{"compound": "VNiRhZn", "space_group": "#99", "method": "r²SCAN with spin–orbit coupling", "magnetocrystalline anisotropy constant [MJ/m³]": -0.085, "magnetocrystalline anisotropy energy [meV per magnetic atom]": -0.013}
{"compound": "Mn4ZnSnC2", "space_group": "#187", "method": "r²SCAN with spin–orbit coupling", "magnetocrystalline anisotropy constant [MJ/m³]": 0.093, "magnetocrystalline anisotropy energy [meV per magnetic atom]": 0.014}
{"compound": "Mn2Co4GaSi", "space_group": "#166", "method": "r²SCAN with spin–orbit coupling", "magnetocrystalline anisotropy constant [MJ/m³]": 0.016, "magnetocrystalline anisotropy energy [meV per magnetic atom]": 0.0015, "anisotropy field [T]": 0.034, "magnetic hardness parameter √(K/(μ₀M_s²))": 0.12, "upper limit of the energy product [kJ/m³]": 31}
{"compound": "Ta3CrAl2C2", "space_group": "#156", "method": "r²SCAN with spin–orbit coupling", "magnetocrystalline anisotropy constant [MJ/m³]": -0.76, "magnetocrystalline anisotropy energy [meV per magnetic atom]": -0.53}